DFT results

Formula & Case & Functional & Remark & Result \\
\hline
a free-standing (100) film of 6 cation layers cut from non-polar orthorhombic (Pbcn) Hf0.5Zr0.5O2 & indexed on a 4.9 × 5.7 × 5.2 Å cell, Hf and Zr in alternate planes, at -3% biaxial strain, bare & r2SCAN+rVV10 & the same calculation in HSE06 missed its lab check; it may have no barrier to the lower form; only metastable; the k-mesh can miss a band edge & ionisation energy (from the bulk band edge, face with the higher vacuum level) 8.07 eV; ionisation energy (from the bulk band edge, face with the lower vacuum level) 7.81 eV \\
unsupported (001) nanosheet comprising 6 cationic layers of antipolar Pbca-ZrO2 & indexed on a 10.1 × 5.3 × 5.1 Å cell, bare, doped with 2 N for O and 1 O vacancy per 53 Å² cell, dopants in the middle layers & one-shot HSE06 on r2SCAN+rVV10 orbitals and geometries & not checked against measurements; the doped film is only metastable; the k-mesh can miss a band edge & ionisation energy (face with the higher vacuum level) 7.20 eV; ionisation energy (face with the lower vacuum level) 6.43 eV; electron affinity (face with the higher vacuum level) 2.95 eV; electron affinity (face with the lower vacuum level) 2.19 eV; calculated band gap (counting any surface states) 4.24 eV \\
freestanding HfO2 membrane with (110) faces and 8 cation layers, derived from the polar oIII polymorph (Pca2_1) & polar axis along c, each face with 1 extra O in peroxide form per 36 Å² surface cell & HSE06 on r2SCAN+rVV10 geometries & this method missed its lab check; the k-mesh can miss a band edge & ionisation energy (from the bulk band edge, mean of both faces) 8.18 eV \\